Computed values

According to HISS, cobalt monogermanide (space group Pnma, no. 62) has a near-Fermi-level density of states (DOS, window half-width ≈ 0.2 eV) of 0.430 states/eV per atom.
At the PBEsol level, ordered In0.2Ga0.4Al0.4P0.6Sb0.4 (space group C2, no. 5) shows a direction-averaged hole mass m_h (harmonic mean) of 0.163 m_0 and a formation energy referenced to the Imm2 phases of In3Al2P3Sb2 and Ga3Al2P3Sb2 of 2.845 meV atom⁻¹.